crystal  space group  case  expt.  theory  formation enthalpy [eV atom⁻¹]
La3AlCrTe7  P63, #173  -  -  r²SCAN  -1.36
CaZnO2  P3m1, #156  -  -  r²SCAN  -2.33
LiBO2  P21, #4  -  LiBO2 (P21/c): formation enthalpy -1032.2 kJ/mol (298.15 K)  r²SCAN  -2.54
Sr3WO6  Cmce, #64  -  -  r²SCAN+U  -2.97
V2O3F  Pmma, #51  -  -  r²SCAN+U  -2.67
LiTaOF4  P4/n, #85  -  -  r²SCANh  -3.41
NiAlSi  Cmce, #64  -  -  r²SCAN  -0.43
Ta2Nb8O7  P4/mmm, #123  -  -  r²SCAN  -1.79
Y2ScAlN  P4/mmm, #123  -  -  r²SCAN  -1.08
HfB2O5  Pbcn, #60  -  -  r²SCAN  -2.99
Zr2TiS3Cl3  Pmmn, #59  -  -  r²SCAN+rVV10  -1.93
Ba2SrO3  Immm, #71  -  -  r²SCAN  -2.81
CeHfO4  I41/a, #88  -  -  r²SCAN  -3.69
GdCuO2  P63/mmc, #194  -  -  r²SCAN  -2.50
LiAuGe2Cl6  P1  -  -  r²SCAN  -1.07
Cs3BiTe3  Cmce, #64  spin-restricted  -  r²SCAN+rVV10  -0.94